Calculated properties

Calculations on α-WB [I4₁/amd] with r2SCAN with spin–orbit coupling + Boltzmann transport (remark: the same calculation in r2SCAN missed its lab check) yield a phonon-limited electrical resistivity along a at 295 K of 14.5 μΩ cm, a c-axis phonon-limited resistivity at 295 K of 20.5 μΩ cm and a directionally averaged electron-phonon resistivity at 295 K of 16.0 μΩ cm.
Calculations on Heusler Au₂ScAl with r2SCAN + Boltzmann transport (remark: this method missed its lab check; the phonons aren't converged; the lattice has imaginary phonons at 295 K in one or more functionals) yield a resistivity due to electron-phonon scattering at 295 K of 42.4 μΩ cm and a resistivity due to electron-phonon scattering at 373 K of 52.6 μΩ cm.